MoSTe in R3m, 2D form, 1-layer by SevenNet-l3i5+D3(BJ) (machine-learned potential) → formation energy -0.46 eV per atom
Na2SeO in P4/mmm by MACE-MPA-0 (machine-learned potential) → volume 16.0 Å³ per atom
Li3Al2 in R-3m, (0001) surface plane, 14.0-Å-thick slab by optB88-vdW → work function 4.40 eV
ZrSiC2 in P6_3mc, (11-20) surface plane, 8.3-Å-thick slab by optB88-vdW (remark: doubtful: it includes the strain energy of another functional's geometry) → surface energy 1.42 J/m²
MnFe2Ge in R-3m, neutral Mn vacancy, pure-element reservoirs, 32-atom supercell by PET-OMat-S (machine-learned potential) → formation energy 1.69 eV
SnSiO4 in Cmmm, neutral Si vacancy, +2% equibiaxial strain parallel to (001) ({001} of the underlying tetragonal lattice), 24-atom simulation cell, pure elements as reservoirs by SevenNet-l3i5 (machine-learned potential) → formation energy 12.86 eV
Nb in Im-3m, Zr substituting for Nb, 1 in 32 by GGA-PBEsol → substitution energy 0.31 eV
paraguanajuatite (bismuth(III) selenide), 2D form, 2-layer by LDA → electron affinity 5.16 eV
AgAl3 in R-3m by vdW-DF-C09 → density of states within about 0.2 eV of the Fermi level 0.348 states/eV per atom
Al5P4As in R3m, S replacing As, 1 out of 4 by PET-OMAD-S (machine-learned potential) → substitution energy -1.06 eV
CoAu3Cu2Sn6 in P-3m1, (10-10) surface, 3.6 Å film by GGA-PBEsol → work function 4.48 eV
PbSi5C6 in Cm by LDA → volume 11.0 Å³ per atom